First-principles data

compound; symmetry; method; calculated energy gap [eV]
Zn4SiTe6; C222; HSE06 hybrid DFT; 1.99
Ca3SbAs; Pnma; r2SCAN meta-GGA; 1.11
Ac2AuSi; Amm2; r2SCAN meta-GGA; 0.00
YSnF7; P21/c; HSE06 hybrid DFT; 7.67